Calculations on GaAl2BSb4 (Imm2) with PBEsol yield a density of states within about 0.2 eV of the Fermi level of 0.453 states/eV per atom.
With r2SCAN+D3(BJ), we obtain for monoclinic C6H14Cl4CoAs2 (P21/c, no. 14) a formation energy of -0.3 eV/atom.
With r2SCAN+rVV10, we obtain for hexagonal tantalum tungsten selenide TaW3Se8 (P-6m2, no. 187) a volume of 21 Å³/atom.
Calculations on monoclinic copper indium bromide CuInBr4 (C2/m, no. 12) (+1.2% biaxial strain in the (100) plane) with r2SCAN+D3(BJ) yield a calculated band gap of 0.7 eV.